First-principles data

TlAsO2 (Pbcm, No. 57) by r²SCAN+rVV10 -> theoretical VBM–CBM gap 2.56 eV
Ba2SrZn2P4 (C2/m, No. 12) by DFT-HSE06 -> theoretical direct band gap 0.57 eV
Li3YAs2 (P-3m1, No. 164) by DFT-r2SCAN -> shear modulus μ 50 GPa, elastic modulus 116 GPa
SrZn2O3 (Cmc2_1, No. 36) by PBEsol, Reuss's bound at 300 K -> BR (300 K, PBEsol) 107.4 GPa
LiMgVO4 (Cmcm), (100) surface by DFT (LDA) -> surface energy σ 1.02 J/m2
Y2RhSi (Amm2, No. 38) by DFT-r2SCAN -> bulk modulus B 90 GPa
Cd4O3S (I-42m, No. 121), (102) surface plane by DFT-r2SCAN -> VBM depth below vacuum 5.94 eV
BaIn3Sn2 (P-3m1, No. 164) by r²SCAN+rVV10 -> formation energy from the elements -0.38 eV atom⁻¹
Zn4Te3Se (P-43m), temperature: 300 by DFT-PBEsol -> maximum directional κ_lat at T = 300 K from the phonon BTE with PBEsol force constants 12.92 W m-1 K-1, orientation-averaged κph at 300 K with all elements monoisotopic, from PBEsol Boltzmann transport 13.30 W m-1 K-1, relative contribution of four-phonon processes to the scattering of heat-carrying modes at 300 K, from the Boltzmann transport equation with the PBEsol functional 19.1 %, Λ50 (PBEsol phonon BTE, 300 K) 263.2 nm, lattice thermal conductivity along the a axis at 300 K from the Boltzmann transport equation with the PBEsol functional 12.92 W m-1 K-1, lattice thermal conductivity along the b axis at 300 K from the Boltzmann transport equation with PBEsol 12.92 W m-1 K-1
BaPd3Au2 (P6/mmm, No. 191), (20-21) surface plane by DFT-r2SCAN -> WF 3.80 eV
BaAuSb (P63/mmc) by DFT-r2SCAN -> net magnetic moment μ 0.00 μ_B/atom
TaRu3 (P-6m2, No. 187) by DFT-r2SCAN -> intermediate-to-maximum principal plasma frequency ratio 1, integrated solar absorptance A_sol of an optically flat surface 29 %, visible light transmittance of a film 200 nm thick 0.00 %, −ε′/ε″ (555 nm) 0.14, optical reflectance for 555 nm light 70 %, ΔR between polarizations at 555 nm 3 points
V3Re (Fm-3m, No. 225) by G₀W₀@r²SCAN -> G0W0 electron lifetime at 2 eV 10.1 fs, inelastic mean free path of electrons at 2 eV from one-shot GW 4.5 nm, inelastic mean free path of electrons at 5 eV from one-shot GW 1.1 nm, G0W0 quasiparticle lifetime of holes 2 eV below the Fermi level 5.3 fs, G0W0 hole inelastic mean free path at 2 eV 1.4 nm
TmTl7 (Fm-3m) by DFT-r2SCAN -> theoretical density 11.90 g cm⁻³, energy relative to competing phases 28 meV atom⁻¹, DOS at EF 0.46 per eV per atom
Y3ZnN (Pm-3m, No. 221), (310) surface plane by DFT-r2SCAN -> surface energy σ 1.31 J/m2
Ba4Hf3O10 (I4/mmm), (001) surface by DFT-r2SCAN -> surface energy σ 0.57 J/m2
Nb2AlC MAX phase (P6_3/mmc, No. 194) by r²SCAN, for the best-conducting or the mean polarisation (remark: above a zero of ε1 at 1.44 eV that is too damped to count) -> first plasmon energy Ep (best-conducting or mean polarisation) 19.11 eV
orthorhombic LaTaO4 by r²SCAN+rVV10 -> bulk modulus B 147 GPa
LaNi2In2 (C2/m, No. 12), (310) surface plane, no spin by DFT-r2SCAN -> surface energy σ 0.94 J/m2
GaSiTe3 (P-31m, No. 162) by ensemble Monte Carlo (on r²SCAN's valleys corrected by HSE06) (remark: with couplings borrowed from higher states) -> electron velocity roll-off from the peak field Ep to 2E_p 12 %, peak drift velocity vp of electrons 0.564 10⁷ cm/s, field required for 90% of maximum electron velocity 38 kV/cm, electron mobility parallel to the electric field (Monte Carlo) 170 cm² V⁻¹ s⁻¹, mean electron energy ⟨E⟩ (F = 100 kV/cm) 0.300 eV, mean electron velocity over the first 50 nm of travel (E = 100 kV/cm) 0.88 10⁷ cm/s
La3Zn3Ge2SbO14 (P321) by DFT-HSE06 -> net magnetic moment μ 0.00 μ_B/atom
CuGa3As2Se2 (P-4m2, No. 115) by r²SCAN+rVV10 -> bulk modulus B 74 GPa
CaBi3 (Pm-3m, No. 221) by r²SCAN+rVV10 -> bulk modulus B 51 GPa
LiCuIn2Se4 (I-4, No. 82) by r²SCAN's bands fitted to HSE06's (with spin-orbit coupling) -> band gap used in the calculation (HSE06 with spin-orbit coupling) 1.46 eV